Calculated properties

1. In3GaTe2Se2 (P3m1, trigonal), substitutional Cd impurity at the In site (next to 1 In and 3 Te), 1 in 12: PBE+D3(BJ) (remark: doubtful) total spin magnetic moment of the cell 0.216 Bohr magnetons, maximum site-projected spin moment 0.007 Bohr magnetons